Compound, System, Functional, Remark, Nearest-neighbour Co_ads–Si_surf distance [Å], Shortest adsorbate-surface Co-Co bond length [Å], Nearest-neighbour C_ads–Co_surf distance [Å], Longest intra-adsorbate Co-C bond length [Å], Longest C–C bond in the adsorbed species [Å], Longest intra-adsorbate C-O bond length [Å]
CoCp(CO)2 adsorbed on Si-terminated CoSi2(111) precovered with 1.3 Co(Cp) per nm², 1.49 nm² surface supercell, rev-vdW-DF2, an adsorbed state may be short-lived, 2.39, 2.68, 1.81, 2.17, 1.45, 1.20